Crystal & Space group & Case & Theory & Remark & Specific surface energy [J m⁻²] \\
\hline
Nb5WOs2 & No. 115 & (110) surface plane & DFT (r2SCAN) & - & 3.01 \\
LaNi3Ge3 & No. 129 & (103) surface plane, no spin & DFT (r2SCAN) & - & 1.04 \\
La3AcSi4O13 & No. 2 & (001) surface plane & DFT (r2SCAN) & - & 0.75 \\
CaHf4O9 & No. 2 & (111) surface plane & DFT (r2SCAN) & - & 1.21 \\
Hf2Ge8TaMoF32 & No. 2 & (011) surface plane & r²SCAN+rVV10 & - & 0.23 \\
Mg13In4Al12 & I-43m & (411) surface & DFT (r2SCAN) & - & 0.72 \\
ZrNi4Sb2 & No. 136 & (100) surface plane, no spin & DFT (LDA) & perhaps lowered by a distortion & 1.44 \\
K4SiSe2S2 & No. 18 & (011) surface plane & r²SCAN+rVV10 & - & 0.26 \\
Ge2MoO6 & No. 15 & (11-1) surface plane & r²SCAN+U & - & 0.57 \\
Nb6O & C2/m & (11-1) surface & DFT (r2SCAN) & - & 2.44 \\
Sc9Ti3N13 & No. 146 & (31-42) surface plane & DFT (r2SCAN) & - & 1.31 \\
Ti4AgGa7Al4 & Pmmm & (001) surface, another cut & DFT (r2SCAN) & - & 1.47 \\
CsRb2CaH5 & No. 71 & (010) surface plane & r²SCAN+rVV10 & - & 0.31 \\
ditantalum silicide (Ta2Si) & No. 140 & (001) surface plane & DFT (r2SCAN) & - & 2.81 \\
CuZn2GaTe4 & No. 17 & (011) surface plane & DFT (r2SCAN) & - & 0.34 \\
LiZnSiPN4 & I-4 & (121) surface & DFT (r2SCAN) & - & 2.49 \\
Mg13Al2O16 & No. 166 & (10-14) surface plane & DFT (r2SCAN) & - & 1.11 \\
Rb3Sc8S12 & No. 164 & (0001) surface plane & DFT (r2SCAN) & - & 0.38 \\
GdBi8Ge7SbTe19 & No. 8 & (11-2) surface plane & r²SCAN+rVV10 & - & 0.38 \\
Pd3Pb3Bi4 & No. 220 & (321) surface plane & r²SCAN+rVV10 & - & 0.64 \\
Pt5Ga3 & No. 55 & (041) surface plane & DFT (r2SCAN) & - & 1.21 \\
Hf12N13 & No. 2 & (10-3) surface plane & DFT (r2SCAN) & - & 1.66 \\
W2Pt2C & No. 166 & (0001) surface plane & DFT (r2SCAN) & - & 1.72 \\
RhVO4 & I41md & (100) surface & r²SCAN+U & - & 0.67 \\
Tb2CdS4 & No. 62 & (011) surface plane & DFT (r2SCAN) & - & 0.72 \\
pyrochlore yttrium hafnate & - & (331) surface plane & DFT (r2SCAN) & - & 1.31 \\
CeThO4 & No. 164 & (0001) surface plane & DFT (r2SCAN) & - & 0.36 \\
TaFe4Al2 & No. 166 & (11-20) surface plane & DFT (r2SCAN) & - & 2.36 \\
CaMgCd2Te4 & No. 82 & (102) surface plane & DFT (r2SCAN) & - & 0.32 \\
HfTi2O & No. 65 & (100) surface plane & DFT (r2SCAN) & - & 2.01 \\
Mg2TlSn2As5 & P-4 & (110) surface & r²SCAN+rVV10 & - & 0.81 \\
Mg23GeN16 & P1 & (011) surface & DFT (r2SCAN) & - & 1.30 \\